DFT results

crystal & space group & system & theory & lowest optical-branch frequency at the BZ center (negative for an imaginary mode) [cm⁻¹] \\
\hline
L12 CrNi$_{3}$ & Pm$\bar{3}$m & under uniaxial strain of +2% in the [001] direction, other dimensions fixed & GGA-PBEsol & 206.5 \\